{"compound": "pyrite-type IrS2", "method": "DFT-LDA", "density of states within about 0.4 eV of the Fermi energy [states/eV per atom]": 0.666, "G_VRH [GPa]": 100.3, "isotropic Young's modulus in the Voigt–Reuss–Hill (VRH) scheme [GPa]": 257.5, "C11 [GPa]": 344.1, "C12 [GPa]": 125.1, "C44 [GPa]": 94.64}
{"compound": "Pd9Ni2Au", "space_group": "P4/mmm", "method": "PBEsol+SOC", "density of states within about 0.4 eV of the Fermi energy [states/eV per atom]": 1.494, "maximum local spin moment [μB]": 0.812, "largest single-atom μ_orb (magnitude) [μB]": 0.107}